Relaxed structures from a DFT study of cleavage through a sheet of Sb on Si sites in the (001) plane of MoSi2 (I4/mmm); C11b structure, 2.44 Sb per nm² or 1 per 4 primitive cells of the plane, neutral cell, cut between atomic planes 1.33 Å apart, with Si outermost on both sides

They can include metastable forms, forms that only their symmetry keeps from distorting, and reference structures, such as a clean host or a free molecule. Many lattices were held, and may come from another functional. Learned potentials proposed many of the starting structures, and made any amorphous part.

A slab (12 Mo, 1 Sb and 23 Si atoms), relaxed in r2SCAN with the first 12 atoms held:
36
Lattice="6.4041 0 0 0 6.4041 0 0 0 22.9" pbc="T T F"
Si 1.602 1.6 10.159
Si 4.804 1.6 10.159
Si 1.602 4.802 10.159
Si 4.804 4.802 10.159
Mo 0.001 -0.001 11.446
Mo 3.203 -0.001 11.446
Mo 0.001 3.201 11.446
Mo 3.203 3.201 11.446
Si 1.602 1.6 12.734
Si 4.804 1.6 12.734
Si 1.602 4.802 12.734
Si 4.804 4.802 12.734
Si 0.001 -0.001 6.362
Si 3.203 -0.001 6.355
Si 0.001 3.201 6.355
Si 3.203 3.201 6.363
Mo 1.602 1.601 7.571
Mo 4.804 1.601 7.571
Mo 1.602 4.802 7.571
Mo 4.804 4.802 7.571
Si 3.203 -0.001 8.843
Si 0.001 3.201 8.843
Si 3.203 3.201 8.849
Si 0.001 -0.001 8.85
Si 3.203 -0.001 14.013
Si 0.001 3.201 14.013
Si 0.001 -0.001 14.069
Si 3.203 3.201 14.078
Mo 1.605 1.603 15.327
Mo 4.802 1.603 15.327
Mo 1.605 4.8 15.327
Mo 4.802 4.8 15.327
Si 3.203 -0.001 16.439
Si 0.001 3.201 16.439
Si 0.001 -0.001 16.579
Sb 3.203 3.201 17.15

A periodic cell of the crystal with a sheet of the guest (12 Mo, 1 Sb and 23 Si atoms), relaxed in r2SCAN with its height free:
36
Lattice="6.4041 0 0 0 6.4041 0 -1.601 -1.601 11.8209" pbc="T T T"
Si 0.062 0.062 0.724
Si 3.141 0.062 0.725
Si 0.062 3.141 0.725
Si 3.141 3.141 0.725
Mo 1.6 1.6 2.006
Mo 4.804 1.599 1.973
Mo 1.599 4.804 1.973
Mo 4.804 4.804 2.031
Si -0.008 -0.008 3.293
Si 3.209 -0.008 3.295
Si -0.008 3.209 3.295
Si 3.21 3.21 3.292
Si 1.601 1.601 4.62
Si 4.804 1.601 4.614
Si 1.601 4.804 4.614
Si 4.804 4.804 4.626
Mo 0.002 0.002 5.897
Mo 3.2 0.002 5.905
Mo 0.002 3.2 5.905
Mo 3.2 3.2 5.904
Si 1.594 1.594 7.193
Si 4.809 1.594 7.191
Si 1.594 4.809 7.191
Si 4.809 4.809 7.192
Si 0.001 0.001 8.507
Si 3.202 0 8.53
Si 0 3.202 8.53
Si 3.202 3.202 8.465
Mo 1.572 1.572 9.815
Mo 4.832 1.572 9.817
Mo 1.572 4.832 9.817
Mo 4.832 4.832 9.817
Si 0 0 11.121
Si 3.202 0 11.133
Si 0 3.202 11.133
Sb 3.202 3.202 11.179
